With r2SCAN+rVV10, we obtain for LiSbPo2 [C2/c] a unscreened plasma energy of free electrons of 1.90 eV, a least unscreened plasma energy over polarisations of 1.05 eV, a lowest plasmon of 14.74 eV, a sunlight absorbed by an opaque piece of 37 %, a daylight through a 10 nm film of 15 % and a width of hyperbolic range of 0.00 eV.
Calculations on In3PtCa3Ge2 [P-62m] with r²SCAN yield a unscreened plasma energy of free electrons of 3.19 eV, a least unscreened plasma energy over polarisations of 3.11 eV, a lowest plasmon of 12.80 eV, a sunlight absorbed by an opaque piece of 47 %, a daylight through a 10 nm film of 18 % and a width of hyperbolic range of 0.00 eV.
With r²SCAN, we obtain for Pd3CuAl [Cmcm] a unscreened plasma energy of free electrons of 5.72 eV, a least unscreened plasma energy over polarisations of 5.38 eV, a plasmonic quality −ε1/ε2 at 633 nm of 0.51, a sunlight absorbed by an opaque piece of 33 %, a daylight through a 10 nm film of 31 % and a width of hyperbolic range of 0.00 eV.
With r²SCAN, we obtain for AgGa4Bi [C2/m] a unscreened plasma energy of free electrons of 4.79 eV, a least unscreened plasma energy over polarisations of 4.00 eV, a lowest plasmon of 13.28 eV, a plasmonic quality −ε1/ε2 at 633 nm of 0.53, a sunlight absorbed by an opaque piece of 27 % and a daylight through a 10 nm film of 11 %.
Calculations on RhZr4Ge [I422] with r²SCAN yield a unscreened plasma energy of free electrons of 2.84 eV, a least unscreened plasma energy over polarisations of 1.92 eV, a lowest plasmon of 17.17 eV, a plasmonic quality −ε1/ε2 at 633 nm of 0.40, a sunlight absorbed by an opaque piece of 37 % and a daylight through a 10 nm film of 26 %.
With r²SCAN, we obtain for ZnIrCoNb [F-43m] a unscreened plasma energy of free electrons of 2.68 eV, a lowest plasmon of 15.77 eV, a sunlight absorbed by an opaque piece of 48 %, a daylight through a 10 nm film of 17 % and a mean interband ε2 from 800 to 2500 nm of 25.
Calculations on Al5PtPdSr [Imm2] with r²SCAN yield a unscreened plasma energy of free electrons of 4.92 eV, a least unscreened plasma energy over polarisations of 4.41 eV, a lowest plasmon of 14.57 eV, a plasmonic quality −ε1/ε2 at 633 nm of 0.22, a sunlight absorbed by an opaque piece of 38 % and a daylight through a 10 nm film of 27 %.
With r²SCAN, we obtain for Al2AuPd3 [P2_1/m] a unscreened plasma energy of free electrons of 4.45 eV, a least unscreened plasma energy over polarisations of 3.71 eV, a lowest plasmon of 15.33 eV, a plasmonic quality −ε1/ε2 at 633 nm of 0.74, a sunlight absorbed by an opaque piece of 35 % and a daylight through a 10 nm film of 33 %.